At the RPBE on rescaled r²SCAN geometries level, nitrogen trapped by the nickel vacancy in NiSi2 (#225) (N next to 3 Si) (remark: not checked against measurements) shows a binding energy of interstitial N to the vacancy (positive if they attract, without zero-point energy) of 1.07 eV and a binding energy of interstitial N to the vacancy (positive if they attract, with zero-point energy from r2SCAN) of 1.08 eV.
At the harmonic transition-state theory on RPBE//rev-vdW-DF2 level, the reaction CH4* → CH3* + H* on Co/Si-terminated CoSi(100) precovered with 6.8 CH3 per nm² (1.17 nm² cell) (remark: the reactant is unbound in this method, so this means little) shows a log10 of the forward rate constant in s⁻¹ (200 °C) of -4.1, a log10 of the forward rate constant in s⁻¹ (300 °C) of -1.6 and a log10 of the forward rate constant in s⁻¹ (400 °C) of 0.2.
According to PBEsol ΔSCF on r²SCAN+rVV10 geometries, a C atom (bonded to 2 H and 2 C; one of 2 alike) of intact adsorbed BuNH2 on SiO2 (amorphous, 4.1 surface F per nm²) (coverage 0.69 per nm²) (remark: its lab check passed, but had no case like this; one small patch, and a learned potential made the glass; the surface is metastable, as it has a lower form) has a core-level C 1s binding energy (from the vacuum level of the adsorbate-free surface, calibrated to one measured line) of 291.11 eV.
According to r²SCAN on r²SCAN+rVV10 geometries, an N atom (in C4H12NSi; bonded to 2 C and Si, and to Hf of the surface) of the adsorbed product of the step O-H* + SiH2(NEt2)2 → O-SiH2(NEt2)* + HNEt2 on (-111) face of monoclinic-phase HfO2 hydroxylated to 2.3 terminal and 2.3 bridging OH nm⁻² with 2.3 coadsorbed H2O nm⁻² (coverage 0.76 per nm²) (remark: the product may have lower forms) has a Bader charge of N (ground state) of -1.49 e, a Bader charge of N (with the core hole, counting its charge) of -1.31 e and an adsorbate's gain of Bader electrons with the core hole (which overstates the charge transfer) of 0.17.
According to r²SCAN+rVV10 with HSE06 band edges, a Nb_Sb center in rhombohedral Sb2Te3 (remark: an unsure finite-size correction; a charge may not be stable; this method missed its lab check on levels) has a zero phonon line (electron capture at charge +1) of 0.27 eV, a relaxation energy (electron capture at charge +1) of 0.07 eV and an emission width at 300 K (electron capture at charge +1) of 0.14 eV.
At the r²SCAN+rVV10//rev-vdW-DF2 level, ZnI2* dissociation to ZnI* + I* at the (110) surface of molybdenum (remark: the same calculation in rev-vdW-DF2 missed its lab check) shows an energy of the transition state relative to the gas-phase reactant of -3.95 eV.
According to DFT (r2SCAN), a Cr_Al center in YAG (Y3Al5O12) (#230) (on the 16a site with 6 O neighbours at a mean 1.92 Å) has a Bader charge of the Cr atom (defect charge +3) of 2.33 e, a Bader charge of the Cr atom (defect charge +2) of 2.26 e, a Bader charge of the Cr atom (defect charge +1) of 2.14 e, a Bader charge of the Cr atom (defect charge 0) of 1.88 e and a Bader charge of the Cr atom (defect charge -1) of 1.53 e.
According to HSE06+D3(BJ), H_i near the a-Al2O3/1L-MoS2 interface (0.1 Å into the monolayer MoS2 from interface 2, bonded to 1 O at charge +1, bonded to 1 Al at charge -1) (remark: one site in one model; one charge is only metastable; includes a wider rearrangement of the stack; not converged with the cell's size; its depth differs with its charge; this method missed its lab check; includes rebonding) has a vertical level above valence band of monolayer MoS2 (charge 0 to +1) of 1.15 eV, a relaxation energy after the vertical transition (charge 0 to +1) of 3.14 eV and a mass-weighted displacement ΔQ between the charge states (+1/0) of 11.3 amu^½ Å.
At the harmonic transition-state theory on r²SCAN+rVV10//rev-vdW-DF2 level, the reaction CH3CH2I* → C2H5* + I* on Ir(111) precovered with 1.9 hfac per nm² (1.61 nm² cell, hfac: hexafluoroacetylacetonate) (remark: the same calculation in rev-vdW-DF2 missed its lab check on clean surfaces' barriers; any barrier to entering the layer is left out; further bonds break past the saddle) shows a log10 of the reaction probability per collision from the gas (300 °C, if the layer doesn't block it) of 0.0.
According to harmonic transition-state theory on RPBE//rev-vdW-DF2, CH3C(CH)NC(CH2)NC(CH2)CH2* dissociating to CH3C(C)NC(CH2)NC(CH2)CH2* + H* on Al/Cu-terminated η2-CuAl(001) (b < c < a) has a log10 of the forward rate constant in s⁻¹ (200 °C) of -4.3, a log10 of the forward rate constant in s⁻¹ (300 °C) of -1.3, a log10 of the forward rate constant in s⁻¹ (400 °C) of 0.8 and a log10 of the backward rate constant in s⁻¹ (300 °C, per site at unit coverages) of 3.1.
At the hybrid DFT (HSE06) level, a vacancy of Zn next to interstitial H in wurtzite ZnO (P63mc) (net spin 2 μB at charge +1 and 1 μB at charge 0) shows a transition level above valence band (+1/0) of 0.25 eV and a transition level below conduction band (+1/0) of 2.30 eV.
According to ωB97X-D3(BJ), the product complex of the gas-phase abstraction Co(tmeda)Cl2 + OH → Co(CH3N(CH2)CH2CH2N(CH3)CH3)Cl2 + H2O (triplet; tmeda: tetramethylethylenediamine) (remark: spin-contaminated) has an entropy at 298 K and 1 bar relative to the separated reactants of -148.9 J/(mol K), a Co-O distance (additional bond between the two reactants) of 2.43 Å, a Co-O Mayer bond order (additional bond between the two reactants) of 0.25, a total Hirshfeld charge on the first reactant's atoms of 0.12 e and a net spin population on the first reactant's atoms of 1.97.